Simulation summary

With SevenNet-0 (machine-learned potential), we obtain for Co1 Ni1 Pt2 Si2 (R3m) ((0001) biaxial strain, ε = -0.75%) (remark: doubtful: it relaxed to a cell whose proportions differ from the given one's by over 8%) a mean atomic volume of 13.9 Å3/atom. With SevenNet-0 (machine-learned potential), we obtain for Ge1 Pt2 Si1 Ti2 (R3m) (uniaxial [0001] strain of -2.25%) a mean atomic volume of 17.5 Å3/atom. With PET-OMat-S (machine-learned potential), we obtain for Al1 As3 B3 Sb1 (Pm) a mean atomic volume of 17.3 Å3/atom. Calculations on Bi1 F6 K2 Rb1 (R3) with LDA yield a mean atomic volume of 19.4 Å3/atom. With HSE06, we obtain for Fe1 Pt2 Zn1 (P4/mmm) a mean atomic volume of 14.3 Å3/atom. With vdW-DF3-opt2, we obtain for S4 Se2 Ti3 (C2/m) a mean atomic volume of 19.6 Å3/atom. With PBEsol, we obtain for Au1 Ca1 Sr1 Zn1 (Amm2) a mean atomic volume of 27.1 Å3/atom. With PBEsol, we obtain for Ge3C (P-4m2) a mean atomic volume of 16.8 Å3/atom. With LAK, we obtain for Br1 Rb1 S3 (R3m) a mean atomic volume of 33.7 Å3/atom. With PET-MAD-S 1.6+D3(BJ) (machine-learned potential), we obtain for As1 Cl1 Te1 (P6₃mc) a mean atomic volume of 26.8 Å3/atom. With PBEsol, we obtain for Au2 Bi1 In1 Sb1 Sn1 (P4̄m2) a mean atomic volume of 25.5 Å3/atom. Calculations on K2CdSnS4 (I-4) (at 1 GPa) with PET-OMat-S+D3(BJ) (machine-learned potential) yield a mean atomic volume of 26.9 Å3/atom.